Computed values

At the transition-state theory on rev-vdW-DF2//r2SCAN+rVV10 level, the reaction O-H* + SiH2(NEt2)2 → O-SiH(NEt2)2* + H2 (SiH2(NEt2)2 = bis(diethylamino)silane) on a-SiO2 (4.1 OH/nm²) (1.45 nm² supercell, gas pressure 10 Pa) (remark: this method missed its lab check on sticking probabilities; one patch of a glass that a learned potential made; the adsorbed and transition states count from slightly different forms of the surface; the slab has a lower form; with estimated vibrations) shows a log10 of the rate constant from the adsorbed state in s⁻¹ at 250 °C of -1.6.
At the transition-state theory on HSE06-D3(BJ)//r2SCAN+rVV10 level, the reaction [C2H3O2]* + Ru(cymene)(chd) → [C2H3O2]Ru(cymene)* + chd (Ru(cymene)(chd) = (1,3-cyclohexadiene)(p-cymene)ruthenium) at a full inhibitor layer of acetic acid (bound by AcOH + NH2* → C2H3O2* + NH3; 4.3 per nm²), less one molecule per cell, on amorphous Si3N4 with 4.3 NH2 and 4.3 NH per nm² (1.16 nm² cell, gas at 10 Pa) (remark: not checked against measurements; from a constrained structure, not a true saddle; its edge-sharing tetrahedra may be unusually reactive; one patch of a glass that a learned potential made; the slab has a lower form; the true top may be higher; with estimated vibrations) shows a log10 of the rate constant from the adsorbed state in s⁻¹ at 250 °C of -17.6.
At the transition-state theory on HSE06-D3(BJ)//r2SCAN+rVV10 level, the reaction O-H* + MoCl5 → O-MoCl4* + HCl at a full inhibitor layer of methanethiol (bound by MeSH + OH* → CH3S* + H2O; 4.5 per nm²) on a-Al2O3 (7.2 OH/nm²) (1.11 nm² supercell, gas pressure 10 Pa) (remark: not checked against measurements; one patch of a glass that a learned potential made; the slab has a lower form; with estimated vibrations) shows a log10 of the rate constant from the adsorbed state in s⁻¹ at 400 °C of -3.3.
According to transition-state theory on optB88-vdW//r2SCAN+rVV10, the reaction HfCp(NMe2)3 → Hf(C5H5)(NMe2)2* + NMe2* (HfCp(NMe2)3 = (cyclopentadienyl)tris(dimethylamido)hafnium) at a full inhibitor layer of ethanol (bound by EtOH → C2H5O* + ½ H2; 6.7 per nm²) on bare (110) face of tungsten (1.48 nm² supercell, gas pressure 10 Pa) (remark: not checked against measurements; from a constrained structure, not a true saddle; the inhibitors move aside, over an unknown barrier; with estimated vibrations) has a log10 of the rate constant from the adsorbed state in s⁻¹ at 250 °C of -43.0.
At the transition-state theory on rev-vdW-DF2//r2SCAN+rVV10 level, the reaction [CH3O3S]* + HfCp(NMe2)3 → NMe2* + [CH3O3S]Hf(C5H5)(NMe2)2* (HfCp(NMe2)3 = (cyclopentadienyl)tris(dimethylamido)hafnium) at a full inhibitor layer of methanesulfonic acid (bound by MeSO3H + OH* → CH3SO3* + H2O; 4.2 per nm²), less one molecule per cell, on a-HfO2 (6.7 OH/nm²) (1.19 nm² supercell, gas pressure 10 Pa) (remark: not checked against measurements; from a constrained structure, not a true saddle; one patch of a glass that a learned potential made; the reference layer relaxed to a lower form; with estimated vibrations) shows a log10 of the rate constant from the adsorbed state in s⁻¹ at 250 °C of -9.3.